DFT results

When interstitial cobalt (Co_i) in gallium(III) nitride (charge +1, spin 1, about C3v symmetry, nucleus: Ga with 4 N at 1.94 to 1.97 Å, 3.98 Å from the atom with the most spin, mean of 3 alike) is calculated with PBEsol on HSE06 geometries, the CQ(⁶⁹Ga) is 8.08 MHz and the net spin within the atom's Voronoi cell is 0.007 electrons.